formula & symmetry & functional & result \\
\hline
BaAg2SnSe4 & I222 & r²SCAN+rVV10 & Sn–Se nearest-neighbor distance 2.54 angstrom; Ag–Se nearest-neighbor distance 2.57 angstrom; Ba–Se nearest-neighbor distance 3.41 angstrom \\
Ba$_{2}$Sb$_{2}$O$_{7}$ & Imma, #74 & DFT (r2SCAN) & Sb–O nearest-neighbor distance 1.90 angstrom; Ba–O nearest-neighbor distance 2.52 angstrom \\
MgCd$_{2}$ZnSe$_{4}$ & I$\bar{4}$, #82 & r²SCAN+rVV10 & Zn–Se nearest-neighbor distance 2.45 angstrom; Mg–Se nearest-neighbor distance 2.56 angstrom; Cd–Se nearest-neighbor distance 2.64 angstrom \\
Ga$_{4}$VO$_{8}$ & C2/m, #12 & r²SCAN+U & Ga–O nearest-neighbor distance 1.82 angstrom; V–O nearest-neighbor distance 1.87 angstrom \\
ZnAl$_{4}$As$_{4}$Se & R3m, #160 & DFT (r2SCAN) & Zn–As nearest-neighbor distance 2.40 angstrom; Al–Se nearest-neighbor distance 2.42 angstrom; Al–As nearest-neighbor distance 2.45 angstrom \\
Sr(H$_{2}$PO$_{2}$)$_{2}$ & C2/c, #15 & r²SCAN+rVV10 & H–P nearest-neighbor distance 1.41 angstrom; P–O nearest-neighbor distance 1.51 angstrom; Sr–O nearest-neighbor distance 2.60 angstrom \\
Ba$_{2}$LaTaO$_{6}$ & P2$_{1}$/c, #14 & DFT (r2SCAN) & Ta–O nearest-neighbor distance 2.00 angstrom; La–O nearest-neighbor distance 2.39 angstrom; Ba–O nearest-neighbor distance 2.70 angstrom \\
ZnFeO(PO$_{4}$) & Cc, #9 & r²SCAN+U & P–O nearest-neighbor distance 1.53 angstrom; Zn–O nearest-neighbor distance 1.85 angstrom; Fe–O nearest-neighbor distance 1.88 angstrom \\
Pb$_{4}$Fe$_{3}$O$_{8}$Br & P4/mmm, #123 & r²SCAN+U & Fe–O nearest-neighbor distance 1.86 angstrom; Pb–O nearest-neighbor distance 2.41 angstrom; Pb–Br nearest-neighbor distance 3.44 angstrom \\
BiGaSe$_{3}$ & Ama2, #40 & r²SCAN+rVV10 & Ga–Se nearest-neighbor distance 2.36 angstrom; Bi–Se nearest-neighbor distance 2.81 angstrom \\
BaCe(CO3)2F & R-3m & r²SCAN+U & C–O nearest-neighbor distance 1.28 angstrom; Ce–F nearest-neighbor distance 2.34 angstrom; Ba–O nearest-neighbor distance 2.82 angstrom \\
Cu$_{2}$GaAlS$_{4}$ & I$\bar{4}$2m, #121 & DFT (r2SCAN) & Al–S nearest-neighbor distance 2.28 angstrom; Cu–S nearest-neighbor distance 2.29 angstrom; Ga–S nearest-neighbor distance 2.30 angstrom \\
NaCa2IO6 & P21/c & DFT (r2SCAN) & I–O nearest-neighbor distance 1.88 angstrom; Na–O nearest-neighbor distance 2.27 angstrom; Ca–O nearest-neighbor distance 2.33 angstrom \\
HgGa$_{4}$As$_{4}$S & R3m, #160 & DFT (r2SCAN) & Ga–S nearest-neighbor distance 2.28 angstrom; Ga–As nearest-neighbor distance 2.46 angstrom; Hg–As nearest-neighbor distance 2.55 angstrom \\
KAgBr3 & R-3c & r²SCAN+rVV10 & Ag–Br nearest-neighbor distance 2.67 angstrom; K–Br nearest-neighbor distance 3.35 angstrom \\
β-Yb$_{2}$Si$_{2}$O$_{7}$ & - & DFT (r2SCAN) & Si–O nearest-neighbor distance 1.62 angstrom; Yb–O nearest-neighbor distance 2.21 angstrom \\